Simulation summary

rev-vdW-DF2//r2SCAN+rVV10 gives the removal of one surface atom as Si(g) on initially bare 4H-SiC(11-20), after adsorbing 29.8 O per nm² (1.07 nm² cell) (remark: not checked against measurements; a rebuilt layer, which a real surface needn't reach; an upper bound) a lowest-energy removal cost among the sites examined, any ligands taken off the surface of 11.54 eV.
RPBE//r2SCAN+rVV10 gives the removal of one surface atom as SiBr4(g) on initially clean Si(100)-p(2×2) with buckled dimers after adsorption of 5.1 HBr molecules per nm² (1.18 nm² surface cell) (remark: not checked against measurements; a rebuilt layer, which a real surface needn't reach; an upper bound) a lowest-energy removal cost among the sites examined, any ligands taken off the surface of 1.95 eV.
RPBE//r2SCAN+rVV10 gives the removal of one surface atom as H2O(g) on hydroxylated tetragonal SrTiO3(001) surface with SrO termination in reconstructed form, carrying OH that bridge two Sr and lattice OH, after 6.6 HF per nm² have adsorbed (1.21 nm² surface cell) (remark: not checked against measurements; a rebuilt layer, which a real surface needn't reach; an upper bound) a lowest-energy removal cost among the sites examined, any ligands taken off the surface of 0.27 eV.
rev-vdW-DF2//r2SCAN+rVV10 predicts that the removal of one surface atom as GeF4(g) on Ge(111), with one H on each top Ge atom, after replacing 7.2 H per nm² by F (1.25 nm² cell) (remark: not checked against measurements; an upper bound) has a lowest-energy removal cost among the sites examined, any ligands taken off the surface of 2.96 eV.